First-principles data

DFT-PBEsol predicts that Sc$_2$IrCoGa$_4$ in Amm2 (-2% (001) biaxial strain) has a volume of 15 Å³/atom.

DFT-PBEsol gives Ba$_2$PVN$_4$ in P4mm a volume of 15 Å³/atom.